DFT-r2SCAN run on Zr5Ir3Au7 (I4mm), (112) face finished: surface energy per unit area = 1.42 J m⁻²
r2SCAN+U+rVV10 run on Ni(NO3)2 (R-3), (0001) face finished: ionisation energy = 7.39 eV